Beryllium on the gallium site at the undissociated basal-plane screw dislocation in GaN (space group P6<sub>3</sub>mc) (Burgers vector 1/3⟨11-20⟩, line along ⟨11-20⟩, core structure: shuffle set, in the middle of a six-membered ring, one defect per 12.7 Å of line) was studied in HSE06 on r²SCAN geometries (remark: the same calculation in r2SCAN missed its lab check in Si), where its binding energy to the dislocation (positive = attractive) at a Fermi level 0.16 eV above the VBM equals 1.54 eV and its binding energy to the dislocation (positive = attractive) at a Fermi level 2.98 eV above the VBM equals 0.78 eV.
Within DFT-r2SCAN, an O atom (bonded to 2 In and 1 Ga at 1.81 to 2.18 Å) in amorphous mixed oxide of indium, gallium and zinc in the atomic proportions 2:1:1 (melt-quench model no. 8, without defects) (remark: such values missed their lab check; a learned potential made the glass) is found to have a ¹⁷O C_Q of 4.42 MHz and a quadrupolar asymmetry of 0.28.
solid Lu(hmds)(C10H9)2 (C10H9 has SMILES Cc1cc2cccc[c-]2c1) (molecular crystal, space group P21/c, 4 formula units per primitive cell, hypothetical packing copied from the Gd analogue) was studied in r²SCAN+rVV10//rev-vdW-DF2 (remark: the same calculation in rev-vdW-DF2 missed its lab check on differences between like compounds), where its ΔE<sub>sub</sub> (static, no vibrations) equals 152.1 kJ/mol and its heat of sublimation at 298 K (approximated as static energy − 2RT) equals 147.2 kJ/mol.
a symmetric Σ7 (321)[-111] tilt grain boundary in RuAl (CsCl structure) decorated with Ti on Al sites (1.0 solute atoms/nm²) was studied in DFT-PBEsol (remark: not checked against measurements; the solute's site lies off the boundary plane), where its lowest segregation energy relative to the same kind of site in bulk RuAl (negative if bound) equals 0.05 eV.